Calculated properties

We ran TASK on interstitial O near the interface of Al2O3 on Ga-terminated GaAs(001) (1.4 Å into the amorphous Al2O3 from interface 2, the lower cation-terminated (001) face of GaAs against Al2O3, bonded to 1 Al + 1 O at charge 0, bonded to 1 Al + 1 Ga at charge -2) (remark: one site in one model; shallow levels aren't counted) and found that its lowest-energy charge state over the entire GaAs bandgap is -2 e.